Computed values

As1 In6 P5 (P3m1) by r2SCAN+rVV10 → ΔE$_f$ -0.34 eV atom⁻¹
Ag1 B1 O4 Si1 (R3c) by HSE → ΔE$_f$ -2.11 eV atom⁻¹
Cs1 O6 V3 (P2$_1$/m) by r²SCAN → ΔE$_f$ -2.55 eV atom⁻¹
S24 Sb1 Sc23 Te12 (Pmm2) by HSEsol → ΔE$_f$ -1.84 eV atom⁻¹
Ta2Co3Si2 (R3m) by r²SCAN → ΔE$_f$ -0.42 eV atom⁻¹
Co2 Os1 Sc12 Si2 Sn1 (P-6) by r²SCAN → ΔE$_f$ -0.40 eV atom⁻¹
Ga1 Pt1 Si1 (F-43m) by r²SCAN → ΔE$_f$ -0.54 eV atom⁻¹
Be1 Si2 Te1 (R3m) by r2SCAN+rVV10 → ΔE$_f$ -0.08 eV atom⁻¹
RbY3(CN2)5 (C2/c) by r²SCAN → ΔE$_f$ -0.89 eV atom⁻¹
NiAl2HfO6 (R3) by r2SCAN+U → ΔE$_f$ -3.05 eV atom⁻¹
C3 Ta2 W2 (I4/mmm) by r²SCAN → ΔE$_f$ -0.34 eV atom⁻¹
Ac1 Ir1 O3 (Pnma) by r2SCAN+rVV10 → ΔE$_f$ -2.26 eV atom⁻¹
Ac1 Ba14 Bi6 In6 O42 Pa1 (R-3) by r2SCANh → ΔE$_f$ -2.33 eV atom⁻¹
Ag1 F6 Mn1 (P-1) by r2SCAN+U → ΔE$_f$ -2.08 eV atom⁻¹
As1 Li1 S4 Zn1 (I-4) by r2SCANh → ΔE$_f$ -0.67 eV atom⁻¹
Bi1 C3 Pb1 Zr4 (P3m1) by r2SCAN+rVV10 → ΔE$_f$ -0.81 eV atom⁻¹